DFT results

Q: What does PBE0-D3(BJ) give for gaseous La(NCO)3?
A: The coordination bond length La-N, central atom to ligand is 2.271 Å, the IAO atomic charge at the La center is 1.42 e and the QTAIM charge on the central La is 2.23 e.